With r²SCAN+rVV10, we obtain for CoITe in P3m1, trigonal a net spin moment of 0.00 Bohr magnetons per atom.
With HSE, we obtain for I3RbSi in R3m, rhombohedral a calculated direct band gap of 0.54 eV.
With r²SCAN, we obtain for Ga2Ni3Se2 in R-3m, rhombohedral (remark: the magnetic order is undecided) a maximum on-site magnetic moment of 0.29 μB, a spontaneous magnetization of 0.00 T, a magnitude of the spin polarisation P at the Fermi energy of 0.0 % and an energy gain of the FM state over the most stable alternative spin configuration of -3 meV per magnetic atom.
With r²SCAN+rVV10, we obtain for ordered K0.5Na0.5SbO3 in I-42m, tetragonal a ρ_calc of 5.59 g/cm³, an energy relative to competing phases of 83 meV/atom and an atomization energy per atom of 4.23 eV per atom.